First-principles data

Compound  Symmetry  System  Method  Remark  Ionization potential (IP) [eV]
Ge3H  -  sheet, with F for the outermost H  HSE  -  7.6
tetragonal ordered AlP0.4As0.6(100)  I-4m2, no. 119  7.9 Å film  r²SCAN+rVV10  -  5.8
tetragonal CdTeMoO6  P-42_1m, no. 113  sheet, 1 layer  DFT-LDA  -  8.4
rhombohedral ordered In0.5Ga0.5S  R3m, no. 160  sheet, 1 layer  r²SCAN+rVV10  doubtful  6.9